monoclinic Br2Li2O2 in C2/m by r2SCAN+rVV10 => dNN(O–O) 1.21 Å, nearest-neighbour Li–Br distance 2.61 Å
orthorhombic MoTaTi2 in Immm by r2SCAN meta-GGA => nearest-neighbour Ti–Mo distance 2.63 Å, nearest-neighbour Ta–Mo distance 2.79 Å
monoclinic Pd3Pt2Zn2 in C2/m by r2SCAN meta-GGA => nearest-neighbour Pd–Zn distance 2.63 Å, nearest-neighbour Pt–Zn distance 2.63 Å
triclinic F2FeO8P2V in P-1 by r2SCAN+U => nearest-neighbour P–O distance 1.51 Å, nearest-neighbour V–O distance 1.81 Å, nearest-neighbour V–F distance 1.86 Å, nearest-neighbour Fe–O distance 1.96 Å
tetragonal AgAsCoO4 in I-4 by r2SCAN+U => nearest-neighbour As–O distance 1.69 Å, nearest-neighbour Co–O distance 1.97 Å, nearest-neighbour Ag–O distance 2.38 Å
trigonal GaSb4Te7 in P-3m1 by r2SCAN+rVV10 => nearest-neighbour Ga–Te distance 2.95 Å, nearest-neighbour Sb–Te distance 2.99 Å
monoclinic Br4GaSc in C2/m by r2SCAN+rVV10 => nearest-neighbour Sc–Br distance 2.58 Å, nearest-neighbour Ga–Br distance 3.00 Å
monoclinic ordered Zr0.75Ti0.25Si in Pm by r2SCAN meta-GGA => dNN(Si–Si) 2.44 Å, nearest-neighbour Ti–Si distance 2.65 Å, nearest-neighbour Zr–Si distance 2.68 Å
tetragonal Al2BaMg2 in I4/mmm by r2SCAN meta-GGA => dNN(Al–Al) 2.64 Å, nearest-neighbour Mg–Al distance 2.92 Å, nearest-neighbour Ba–Al distance 3.64 Å
tetragonal B24CLi2 in P-4n2 by r2SCAN meta-GGA => nearest-neighbour B–C distance 1.65 Å, dNN(B–B) 1.70 Å, nearest-neighbour Li–B distance 2.02 Å
monoclinic Co3O14P4 in P21/c by r2SCAN+U => nearest-neighbour P–O distance 1.51 Å, nearest-neighbour Co–O distance 1.91 Å
trigonal BaBr6InK in P-31c by r2SCAN+rVV10 => nearest-neighbour In–Br distance 2.69 Å, nearest-neighbour Ba–Br distance 3.22 Å, nearest-neighbour K–Br distance 3.25 Å
NiPd6Au2 in Fmmm by r2SCAN meta-GGA => nearest-neighbour Ni–Au distance 2.74 Å, nearest-neighbour Pd–Au distance 2.74 Å, dNN(Pd–Pd) 2.75 Å
triclinic B2Co4O25S6 in P-1 by r2SCAN+U => nearest-neighbour B–O distance 1.35 Å, nearest-neighbour S–O distance 1.45 Å, nearest-neighbour Co–O distance 2.03 Å
rhombohedral AsGaMg2 in R-3m by r2SCAN meta-GGA => dNN(Ga–Ga) 2.56 Å, nearest-neighbour Mg–As distance 2.58 Å, nearest-neighbour Mg–Ga distance 2.71 Å
tetragonal Bi2LaY2 in P4/mbm by r2SCAN+rVV10 => nearest-neighbour Y–Bi distance 3.22 Å, nearest-neighbour La–Bi distance 3.30 Å